Calculated properties

Within r²SCAN+rVV10, the reaction Si-H + HF → Si-F + H2 of one molecule with one Si-H bond in hydrogenated amorphous silicon carbonitride (SiCN:H) with 39% H (modelled as Si36N22C28H54) (at one 1.47 Å bond picked as typical, with the attacked Si bonded to 1 H and 3 N, and the leaving H to 1 Si) (remark: not checked against measurements; the glass is a bond-switching model) is found to have an encounter complex energy relative to the infinitely separated molecule and glass of -0.49 eV.
Within PBE0-D3(BJ) on r²SCAN+rVV10 geometries, the reaction P=O + H2O → P(OH)-OH of one molecule with one P=O bond in borophosphosilicate glass with three B and two P to 14 Si (modelled as Si28B6P4O75) (at one 1.45 Å bond picked as typical, with the attacked P bonded to O at 1.45, O at 1.56, O at 1.57 and O at 1.61 Å, and the double bond's O to 1 P) (remark: not checked against measurements; the glass is a bond-switching model) is found to have an encounter complex energy relative to the infinitely separated molecule and glass of -0.59 eV.
Within r²SCAN on r²SCAN+rVV10 geometries, the reaction Si-CH3 + HF → Si-F + CH4 of one molecule with one Si-CH3 bond in non-crystalline SiC hydrogenated to 42 at.% H (cell formula Si40C44H60) (one 1.85 Å bond, chosen for its low-lying saddle point, between the attacked Si (bonded to 4 C) and the leaving C (bonded to 3 H and 1 Si, at 105°, 111° and 116° to the bond)) (remark: not checked against measurements; the glass is a bond-switching model) is found to have an encounter complex energy relative to the infinitely separated molecule and glass of -0.33 eV.
Within PBE0-D3(BJ) on r²SCAN+rVV10 geometries, the reaction Si-O + H2O → Si-OH + H-O of one molecule with one Si-O bond in fluorosilicate glass (SiOF) with 7% F (modelled as Si36F8O68) (at one 1.62 Å bond picked for a low transition state, with the attacked Si bonded to 1 F and 3 O, and the leaving O to 2 Si at an angle of 135° to the bond) (remark: not checked against measurements; the glass is a bond-switching model) is found to have an encounter complex energy relative to the infinitely separated molecule and glass of -0.33 eV.
The reaction Si-N + HF → Si-F + H-N of one molecule with one Si-N bond in amorphous SiBCN with 8% H (modelled as Si28B24N54C8H10) (at one 1.86 Å bond picked for a low transition state, with the attacked Si bonded to 3 N and 1 C, and the leaving N to 3 Si at angles of 107° and 119° to the bond) was studied in r²SCAN on r²SCAN+rVV10 geometries (remark: not checked against measurements; the glass is a bond-switching model; this glass's gap and easiest reactions may be those of defects), where its encounter complex energy relative to the infinitely separated molecule and glass equals -0.76 eV.
Within rev-vdW-DF2 on r²SCAN+rVV10 geometries, the reaction Si-O + NH3 → Si-NH2 + H-O of one molecule with one Si-O bond in amorphous organosilicate dielectric (SiCOH) with a CH2 bridge fraction of 0.25 (model composition Si32C16O48H32) (at a typical Si–O–Si linkage of 136°, breaking bond 1.62 Å, target Si bonded to 4 O, leaving O to 2 Si) (remark: not checked against measurements; the glass is a bond-switching model) is found to have an encounter complex energy relative to the infinitely separated molecule and glass of -0.06 eV.
The reaction Si-CH3 + NH3 → Si-NH2 + CH4 of one molecule with one Si-CH3 bond in organosilicate glass (SiCOH) in porous form (methyl:Si = 2:3, cell formula Si27C18O45H54) (at a typical Si–C linkage of 1.84 Å, target Si bonded to 3 O and 1 C, leaving C to 3 H and 1 Si, with Si–C–X angles of 109°, 111° and 112°) was studied in r²SCAN+rVV10 (remark: not checked against measurements; the glass is a bond-switching model), where its encounter complex energy relative to the infinitely separated molecule and glass equals -0.39 eV.
The reaction Si-O + HCl → Si-Cl + H-O of one molecule with one Si-O bond in SiO2 glass (at a typical Si–O–Si linkage of 140°, breaking bond 1.62 Å, target Si bonded to 4 O, leaving O to 2 Si) was studied in PBE0-D3(BJ) on r²SCAN+rVV10 geometries (remark: not checked against measurements; a learned potential made the glass), where its encounter complex energy relative to the infinitely separated molecule and glass equals -0.43 eV.
The reaction Si-N + H2 → Si-H + H-N of one molecule with one Si-N bond in SiN:H (amorphous, H content 20 at.%, model Si44N62H26) (a single typical 1.8 Å bond between the attacked Si (bound to 4 N) and the leaving N (bound to 3 Si, angles to the bond 113° and 140°)) was studied in r²SCAN+rVV10 (remark: not checked against measurements; the glass is a bond-switching model), where its encounter complex energy relative to the infinitely separated molecule and glass equals 0.06 eV.
Within r²SCAN+rVV10, the reaction Si-C + H2O → Si-OH + H-C of one molecule with one Si-C bond in a-SiCN:H with 21 at.% H (modeled as Si46N32C26H28) (one typical scissile bond of 2.08 Å, first coordination shell of the attacked Si: 1 H, 1 N, 2 C, of the leaving C: 1 H, 3 Si at 93°, 120° and 138° from the bond) (remark: not checked against measurements; the glass is a bond-switching model; this glass's gap and easiest reactions may be those of defects) is found to have an encounter complex energy relative to the infinitely separated molecule and glass of 0.17 eV.
The reaction Ta-O + NH3 → Ta-NH2 + H-O of one molecule with one Ta-O bond in Ta2O5 glass (at a typical Ta–O–Ta linkage of 167°, breaking bond 2.02 Å, target Ta bonded to 6 O, leaving O to 2 Ta) was studied in rev-vdW-DF2 on r²SCAN+rVV10 geometries (remark: not checked against measurements; a learned potential made the glass; other bonds change too; the search is unsure in glasses with a metal), where its encounter complex energy relative to the infinitely separated molecule and glass equals -0.75 eV.
The reaction Si-N + NH3 → Si-NH2 + H-N of one molecule with one Si-N bond in amorphous Si2N2O (at one 1.87 Å bond picked for a low product, with the attacked Si bonded to 1 O and 3 N, and the leaving N to 3 Si at angles of 89° and 153° to the bond) was studied in r²SCAN+rVV10 (remark: not checked against measurements; a learned potential made the glass), where its encounter complex energy relative to the infinitely separated molecule and glass equals -0.50 eV.